LAK on r²SCAN geometries run on a-InGaZnO₄ at a low density of 5.24 g/cm³, Zn atom (bonded to 5 O; 3.54 Å from the defect) at an O vacancy holding two H (charge 0; as two H on metals; the missing O was bonded to 2 Ga and 2 Zn; nearest metals Ga at 1.8 Å, Zn at 2.1 Å, Ga at 2.7 Å, Zn at 2.7 Å and Zn at 3.6 Å) (remark: such values missed their lab check; a learned potential made the glass; includes a lasting rearrangement of the glass) finished: QCC C_Q for Zn-67 = 20.5 MHz